Simulation summary

Q: What does r²SCAN, from the optical spectrum give for CaMg2Pd (No. 63)?
A: The plasma frequency of the conduction electrons is 5.37 eV.

Task: estimate the r²SCAN, from the optical spectrum result for LuSc2Te3 (No. 194).
Answer: plasma frequency of the conduction electrons 3.28 eV

Task: estimate the PBEsol, from the optical spectrum result for SrPbSb2 (P4/mmm) (wavelength: 532, thickness: 10).
Answer: plasma frequency of the conduction electrons 6.21 eV

Q: What does r²SCAN+rVV10, from the optical spectrum give for K4HCl2 (R-3m)?
A: The plasma frequency of the conduction electrons is 1.87 eV.